NiAl2Si2 (No. 71) / r2SCAN / absorption of a small sphere in water (400 to 700 nm) 12 μm²/μm³ / absorption of a small sphere in water (700 to 1350 nm) 6.2 μm²/μm³
Ba3SnSb2O9 (No. 164) / r2SCAN / absorption of a small sphere in water (400 to 700 nm) 9.2 μm²/μm³ / absorption of a small sphere in water (700 to 1350 nm) 33 μm²/μm³
CrMn2Fe5 (I4/mmm) / r2SCAN / absorption of a small sphere in water (400 to 700 nm) 14 μm²/μm³ / absorption of a small sphere in water (700 to 1350 nm) 4.6 μm²/μm³
Ca3Cu4Ge4 (Immm) / r2SCAN / absorption of a small sphere in water (400 to 700 nm) 15 μm²/μm³ / absorption of a small sphere in water (700 to 1350 nm) 11 μm²/μm³
BaCrCoP2 (No. 119) / r2SCAN / absorption of a small sphere in water (400 to 700 nm) 16 μm²/μm³ / absorption of a small sphere in water (700 to 1350 nm) 6.1 μm²/μm³
Y5SiSe4 (No. 87) / r2SCAN / absorption of a small sphere in water (400 to 700 nm) 17 μm²/μm³ / absorption of a small sphere in water (700 to 1350 nm) 24 μm²/μm³
Ta2MoCo (No. 225) / r2SCAN / absorption of a small sphere in water (400 to 700 nm) 8.2 μm²/μm³ / absorption of a small sphere in water (700 to 1350 nm) 3.3 μm²/μm³
SrScMg2 (No. 123) / r2SCAN / absorption of a small sphere in water (400 to 700 nm) 29 μm²/μm³ / absorption of a small sphere in water (700 to 1350 nm) 8.7 μm²/μm³
Mg2RhZn3 (No. 166) / r2SCAN / absorption of a small sphere in water (400 to 700 nm) 15 μm²/μm³ / absorption of a small sphere in water (700 to 1350 nm) 5.5 μm²/μm³
Sr3Au4Al4 (No. 217) / r2SCAN / absorption of a small sphere in water (400 to 700 nm) 23 μm²/μm³ / absorption of a small sphere in water (700 to 1350 nm) 5.5 μm²/μm³
MgVCoRu (No. 216) / r2SCAN / absorption of a small sphere in water (400 to 700 nm) 8.0 μm²/μm³ / absorption of a small sphere in water (700 to 1350 nm) 2.6 μm²/μm³
CaAgIn (P-62m) / r2SCAN / absorption of a small sphere in water (400 to 700 nm) 26 μm²/μm³ / absorption of a small sphere in water (700 to 1350 nm) 4.7 μm²/μm³
Pd5Pt4 (No. 139) / r2SCAN / absorption of a small sphere in water (400 to 700 nm) 13 μm²/μm³ / absorption of a small sphere in water (700 to 1350 nm) 1.8 μm²/μm³
Mg4Ir7P6 (No. 229) / r2SCAN / absorption of a small sphere in water (400 to 700 nm) 11 μm²/μm³ / absorption of a small sphere in water (700 to 1350 nm) 3.8 μm²/μm³
VTcSe4 (No. 8) / r²SCAN+rVV10 / absorption of a small sphere in water (400 to 700 nm) 7.9 μm²/μm³ / absorption of a small sphere in water (700 to 1350 nm) 4.2 μm²/μm³
LaRhCN (No. 129) / r2SCAN / absorption of a small sphere in water (400 to 700 nm) 12 μm²/μm³ / absorption of a small sphere in water (700 to 1350 nm) 11 μm²/μm³
AgSn2GeSe4 (No. 10) / r2SCAN / absorption of a small sphere in water (400 to 700 nm) 11 μm²/μm³ / absorption of a small sphere in water (700 to 1350 nm) 3.5 μm²/μm³
Rh3Ga4 (No. 166) / r2SCAN / absorption of a small sphere in water (400 to 700 nm) 21 μm²/μm³ / absorption of a small sphere in water (700 to 1350 nm) 6.7 μm²/μm³
Ti2NbGe2 (No. 127) / r2SCAN / absorption of a small sphere in water (400 to 700 nm) 14 μm²/μm³ / absorption of a small sphere in water (700 to 1350 nm) 5.3 μm²/μm³
ScZn2Si (No. 123) / r2SCAN / absorption of a small sphere in water (400 to 700 nm) 12 μm²/μm³ / absorption of a small sphere in water (700 to 1350 nm) 5.1 μm²/μm³
Pd6SbAs2 (C2/m) / r2SCAN / absorption of a small sphere in water (400 to 700 nm) 18 μm²/μm³ / absorption of a small sphere in water (700 to 1350 nm) 4.3 μm²/μm³
SrPtGe2 (No. 63) / r2SCAN / absorption of a small sphere in water (400 to 700 nm) 21 μm²/μm³ / absorption of a small sphere in water (700 to 1350 nm) 8.5 μm²/μm³
Sc4Ir2ZnGa (R-3m) / r2SCAN / absorption of a small sphere in water (400 to 700 nm) 16 μm²/μm³ / absorption of a small sphere in water (700 to 1350 nm) 7.4 μm²/μm³
YCo2RuC (No. 123) / r2SCAN / absorption of a small sphere in water (400 to 700 nm) 12 μm²/μm³ / absorption of a small sphere in water (700 to 1350 nm) 4.1 μm²/μm³